When aqueous oxidation of an edge SiH2-Si linkage in an H-terminated 10-atom Si cluster that represents the (100) surface, by H2O2 in the presence of NH3 (nonconcerted oxidation, 3 additional explicit H₂O, 1 M preformed etchant complex) is calculated with PBE0-D3(BJ)/SMD//B3LYP-D4 (remark: this method missed its lab check), the Gibbs energy of the reactant complex relative to the separated reactants (25 °C) is 23.0 kJ/mol, the Gibbs energy of the first transition state relative to the separated reactants (Si-O forms, 25 °C) is 57.8 kJ/mol, the Gibbs energy of the intermediate relative to the separated reactants (adduct, 25 °C) is 47.2 kJ/mol, the Gibbs energy of the second transition state relative to the separated reactants (Si-O forms, Si-Si breaks, O-O breaks and H transfer, 25 °C) is 75.9 kJ/mol and the Gibbs energy of the product complex relative to the separated reactants (25 °C) is -414.5 kJ/mol.

We ran rev-vdW-DF2 on the band of the N-H stretch of hydrogen-bonded NH2 bonded to Hf and Si (the lower in wavenumber of 2 such; one mode per cell) at the reacting site after the step N-HfCl3* + NH3 → N-HfCl2(NH2)* + HCl (earlier: HfCl4 binds at N-H and loses Cl as HCl) on NH2/NH-terminated β-Si3N4(0001) (6.0 NH2 nm⁻², 6.0 NH nm⁻²) (computational cell 1.5 nm² in area) (remark: such values missed their lab check in r2SCAN+rVV10; the product may have lower forms) and found that its harmonic wavenumber is 3079 cm-1.

When a Cl atom (in Cl4Ta; bonded to Ta) of the adsorbed product of the step TaCl5 → TaCl4* + Cl* on bare Ir(111) (coverage 0.98 per nm²) is calculated with RPBE ΔSCF on r2SCAN+rVV10 geometries (remark: not checked against measurements; the product may have lower forms), the core-level Cl 2p3/2 binding-energy shift (relative to Cl bonded to Ta in gaseous TaCl5, a mean over 5 such atoms, after adding the adsorbate-free surface's work function) is -1.99 eV.

We ran r2SCAN+rVV10 with HSE06 band edges on interstitial Ar in orthorhombic Sb2Se3 (Pnma) (remark: the carriers may be the host's own; a lower state may be missing; the guest may have taken a host atom's site) and found that its transition level above valence band (+2/0) is 0.43 eV and its transition level below conduction band (+2/0) is 0.98 eV.